HISS gives a Rh interstitial defect (Rh_i) in corundum (Al2O3) (spin-polarized, total moment 1 μB at charge state 0 and 0 μB at charge state -1) an offset ΔQ of the potential energy curve minima for charge states 0 and -1 of 9.52 amu^½ Å and a largest atomic displacement between the 0 and -1 charge states of 0.76 Å.